{"formula": "amorphous Si3N4 with surface densities of 4.3 NH2 and 4.3 NH per nm²", "case": "reaction RuO4 → RuO4* (in which the surface's Si-N bond parts) at a full inhibitor layer of butanoic acid (bound by nPrCOOH + NH2* → C4H7O2* + NH3; 4.3 per nm²), 1.16 nm² surface unit cell, gas-phase pressure of 10 Pa", "xc": "transition-state theory on r2SCAN+rVV10", "remark": "not checked against measurements; from a constrained structure, not a true saddle; its edge-sharing tetrahedra may be unusually reactive; its electronic state is in doubt; one patch of a glass that a learned potential made; the slab has a lower form; with estimated vibrations", "log10 of the first-order pre-exponential factor for reaction of the adsorbed species in s⁻¹ at 250 °C": 12.3, "log10(k/s⁻¹) from the adsorbed state at 250 °C": -37.8}
{"formula": "substitutional Zr_Hf defect at the (100) 180° domain wall of Pca2_1 HfO2", "case": "unflipped tetragonal distortion, zero polar-layer shift across the wall, q = 0, defect at x = 0, y = 0, z = 0 of the nonpolar parent cell, areal density 1/(51 Å²) on the wall, wall migration with oxygen remaining in the same tetrahedral hole", "xc": "PBEsol on r2SCAN+rVV10 geometries", "remark": "not checked against measurements; depends on the cell's width", "barrier to domain-wall motion in the defect-free reference, same wall area [eV]": 0.321}